amorphous Si2N2O with 1.7 NH2, 3.4 OH and 3.4 NH per nm², etch step (*N)(*O)2Si(NH2) + HF(g) + H2O(g) → (*O)2SiF(NH2) + *NH + H2O(g) (HF breaking the Si-N back bond, with H2O as the proton's relay), at the Si that starts bonded to O at 1.63, O at 1.64, N at 1.71 and N at 1.72 Å, whose 1.72 Å bond breaks, 1.18 nm² cell
functional: transition-state theory on RPBE//r2SCAN+rVV10
remark: r2SCAN+rVV10 missed its lab check on barriers; a higher saddle may lie on the way; its edge-sharing tetrahedra may be unusually reactive; one patch of a glass that a learned potential made; one site of one small amorphous model; the surface is metastable, as it has a lower form
log10 of the rate constant in s⁻¹ for reaction from the adsorbed state at 25 °C: -11.0
log10 of the rate constant in s⁻¹ for reaction from the adsorbed state at 250 °C: -1.1
log10 of the rate constant in s⁻¹ for reaction from the adsorbed state at 600 °C: 4.1